r²SCAN gives Hf$_{3}$Pd$_{2}$Al$_{4}$ (C2/m, #12) a density of states at the Fermi energy including spin-orbit interaction of 0.57 per eV per atom.
r²SCAN predicts that Mg6NiBi2 (P-62m) has a density of states at the Fermi energy including spin-orbit interaction of 0.15 per eV per atom.
r2SCAN+rVV10 predicts that Y6BiSe4 (Cmcm) has a density of states at the Fermi energy including spin-orbit interaction of 0.55 per eV per atom.
r²SCAN gives Hf2IrSi2 (P4/mbm) a density of states at the Fermi energy including spin-orbit interaction of 0.43 per eV per atom and an E$_{coh}$ with spin-orbit coupling of 6.58 eV atom⁻¹.